First-principles data

| compound | symmetry | theory | remark | energy of mixing from Nb3B2 and Hf3B2 in the P4/mbm structure [meV/atom] |
|---|---|---|---|---|
| Nb5HfB4 | P4/m, #83 | DFT-LDA | doubtful: it includes the strain energy of another functional's geometry | 10.12 |